{"formula": "V₂Mo₂C₃", "sg": "R3m", "xc": "SCAN+rVV10", "D(E) averaged from about 0.2 eV below to about 0.2 eV above E_F [states/eV per atom]": 0.572}
{"formula": "AgI₄", "sg": "C2/m", "xc": "SCAN+rVV10", "remark": "doubtful: the average over energy may be far from the value at the Fermi level itself, and can even change the other way", "D(E) averaged from about 0.2 eV below to about 0.2 eV above E_F [states/eV per atom]": 0.454}
{"formula": "PtRhV₄", "sg": "F-43m", "case": "biaxially strained by +3.6% in the (001) plane", "xc": "MS-B86bl", "D(E) averaged from about 0.2 eV below to about 0.2 eV above E_F [states/eV per atom]": 0.827}
{"formula": "Re₃Se₂Te₄", "sg": "P-6m2", "xc": "rVV10", "D(E) averaged from about 0.2 eV below to about 0.2 eV above E_F [states/eV per atom]": 0.831, "spin polarization near the Fermi level [%]": 29.53, "highest spin magnetic moment among all atomic sites [μB]": 0.711}
{"formula": "MnNiSrGe₂", "sg": "I-4m2", "case": "-1.5% (110) biaxial strain, out-of-plane dimension fixed", "xc": "GAM", "D(E) averaged from about 0.2 eV below to about 0.2 eV above E_F [states/eV per atom]": 0.508, "spin polarization near the Fermi level [%]": 20.28, "highest spin magnetic moment among all atomic sites [μB]": 3.628}
{"formula": "Y₄As₃Bi", "sg": "Cmmm", "xc": "HSE06", "D(E) averaged from about 0.2 eV below to about 0.2 eV above E_F [states/eV per atom]": 0.068}
{"formula": "NbO", "sg": "P-6m2", "xc": "LDA (VWN)", "D(E) averaged from about 0.2 eV below to about 0.2 eV above E_F [states/eV per atom]": 0.536, "Fermi-surface average of v_F [10⁵ m/s]": 6.081}
{"formula": "WV₂Ti", "sg": "Immm", "case": "biaxially strained by -1% in the (100) plane", "xc": "PBEsol", "D(E) averaged from about 0.2 eV below to about 0.2 eV above E_F [states/eV per atom]": 1.357, "Fermi-surface average of v_F [10⁵ m/s]": 3.189, "energy relative to the unstrained structure [meV/atom]": 2.918, "average of the two in-plane principal stresses (tension taken as positive) [GPa]": -3.209}
{"formula": "Zn₂RhMgO₆", "sg": "R3", "case": "at 5 GPa", "xc": "LDA", "D(E) averaged from about 0.2 eV below to about 0.2 eV above E_F [states/eV per atom]": 0.693}
{"formula": "Rh₄AlHf₅", "sg": "P4/mmm", "case": "at 3 GPa", "xc": "BEEF-vdW", "D(E) averaged from about 0.2 eV below to about 0.2 eV above E_F [states/eV per atom]": 0.797}
{"formula": "MgPtGa", "sg": "P-6m2", "xc": "revTPSS", "remark": "doubtful: the cell isn't fully relaxed", "D(E) averaged from about 0.2 eV below to about 0.2 eV above E_F [states/eV per atom]": 0.329, "Fermi-surface average of v_F [10⁵ m/s]": 7.428, "relative total energy (I4mm phase taken as zero) [meV/atom]": -15.10}
{"formula": "Sc₂InBSb₄", "sg": "P-4m2", "xc": "r2SCAN", "D(E) averaged from about 0.2 eV below to about 0.2 eV above E_F [states/eV per atom]": 0.150}
{"formula": "Al₄Co₃Pt", "sg": "P4/mmm", "xc": "LDA", "D(E) averaged from about 0.2 eV below to about 0.2 eV above E_F [states/eV per atom]": 0.324}
{"formula": "CoPtSi2", "sg": "Pmc21", "xc": "vdW-DF-C09", "D(E) averaged from about 0.2 eV below to about 0.2 eV above E_F [states/eV per atom]": 0.255}
{"formula": "Ti3MoRu3Co", "sg": "P4mm", "xc": "LDA", "D(E) averaged from about 0.2 eV below to about 0.2 eV above E_F [states/eV per atom]": 0.749, "spin polarization near the Fermi level [%]": -11.75, "highest spin magnetic moment among all atomic sites [μB]": 0.879}
{"formula": "TaTiMn4B2", "sg": "Amm2", "case": "+2.4% uniaxial strain along [100], other dimensions held", "xc": "PBEsol", "D(E) averaged from about 0.2 eV below to about 0.2 eV above E_F [states/eV per atom]": 0.878, "spin polarization near the Fermi level [%]": -14.87, "highest spin magnetic moment among all atomic sites [μB]": 0.324, "energy relative to the unstrained structure [meV/atom]": 8.913, "applied uniaxial stress (σ > 0 for tension) [GPa]": 11.18}
{"formula": "Co₂CdMgTe₄", "sg": "I-4m2", "xc": "PBEsol", "D(E) averaged from about 0.2 eV below to about 0.2 eV above E_F [states/eV per atom]": 0.830, "spin polarization near the Fermi level [%]": -29.85, "highest spin magnetic moment among all atomic sites [μB]": 0.502}
{"formula": "MoZrS₄", "sg": "C2/m", "xc": "LDA", "D(E) averaged from about 0.2 eV below to about 0.2 eV above E_F [states/eV per atom]": 0.644}
{"formula": "Ga₈W", "sg": "I4/mmm", "xc": "SG4", "D(E) averaged from about 0.2 eV below to about 0.2 eV above E_F [states/eV per atom]": 0.473}
{"formula": "NiV₂TiSi₂", "sg": "R-3m", "xc": "MS1", "remark": "doubtful: the average over energy may be far from the value at the Fermi level itself, and can even change the other way", "D(E) averaged from about 0.2 eV below to about 0.2 eV above E_F [states/eV per atom]": 0.744}
{"formula": "Pd₂BaSb₂", "sg": "I4/mmm", "case": "[100] axis strained uniaxially by +2.4%", "xc": "MS-B86bl", "D(E) averaged from about 0.2 eV below to about 0.2 eV above E_F [states/eV per atom]": 0.414, "energy relative to the unstrained structure [meV/atom]": 4.320, "applied uniaxial stress (σ > 0 for tension) [GPa]": 2.338}
{"formula": "CoMoW", "sg": "P3m1", "xc": "mBEEF", "D(E) averaged from about 0.2 eV below to about 0.2 eV above E_F [states/eV per atom]": 0.675, "Fermi-surface average of v_F [10⁵ m/s]": 5.050, "spin polarization near the Fermi level [%]": 5.40, "highest spin magnetic moment among all atomic sites [μB]": 1.673}
{"formula": "In₅Ir₂Ba", "sg": "Immm", "xc": "LDA", "D(E) averaged from about 0.2 eV below to about 0.2 eV above E_F [states/eV per atom]": 0.503}
{"formula": "Ta5V4Co", "sg": "P4/mmm", "case": "on the lattice of Ta5Mn4Co", "xc": "r2SCAN", "D(E) averaged from about 0.2 eV below to about 0.2 eV above E_F [states/eV per atom]": 1.137}
{"formula": "Cs2CuF4", "sg": "I4/mmm", "xc": "PBEsol", "D(E) averaged from about 0.2 eV below to about 0.2 eV above E_F [states/eV per atom]": 0.145, "spin polarization near the Fermi level [%]": -97.05, "highest spin magnetic moment among all atomic sites [μB]": 0.712}
{"formula": "Mo₄Ta₃Nb₂", "sg": "P-3m1", "case": "at the lattice parameters of Nb₂W₃Mo₄", "xc": "PBEsol", "D(E) averaged from about 0.2 eV below to about 0.2 eV above E_F [states/eV per atom]": 0.628}
{"formula": "NiPt₂Co₃Fe₂", "sg": "I-4m2", "xc": "HSE12", "D(E) averaged from about 0.2 eV below to about 0.2 eV above E_F [states/eV per atom]": 0.328, "spin polarization near the Fermi level [%]": -47.06, "highest spin magnetic moment among all atomic sites [μB]": 3.424}
{"formula": "Ga₂NbV₂", "sg": "P4/mbm", "case": "-2.4% strain along the [110] axis, no transverse cell relaxation", "xc": "r2SCAN", "D(E) averaged from about 0.2 eV below to about 0.2 eV above E_F [states/eV per atom]": 0.458, "energy relative to the unstrained structure [meV/atom]": 8.748, "applied uniaxial stress (σ > 0 for tension) [GPa]": -8.086}
{"formula": "TaGe", "sg": "P2₁3", "xc": "HSE06", "D(E) averaged from about 0.2 eV below to about 0.2 eV above E_F [states/eV per atom]": 0.250}
{"formula": "Ag₂Ca", "sg": "Imma", "case": "biaxially strained by +2% in the (001) plane", "xc": "TPSS", "remark": "doubtful: the k-mesh, or the interpolation on it, may be too coarse", "D(E) averaged from about 0.2 eV below to about 0.2 eV above E_F [states/eV per atom]": 0.398}
{"formula": "CdSnS", "sg": "P3m1", "case": "-1.2% biaxial strain in the (0001) plane", "xc": "HSE06", "D(E) averaged from about 0.2 eV below to about 0.2 eV above E_F [states/eV per atom]": 0.270, "Fermi-surface average of v_F [10⁵ m/s]": 8.602}
{"formula": "Ag₇Ge", "sg": "Fm-3m", "case": "biaxially strained by +1% in the (001) plane", "xc": "TPSS", "D(E) averaged from about 0.2 eV below to about 0.2 eV above E_F [states/eV per atom]": 0.282}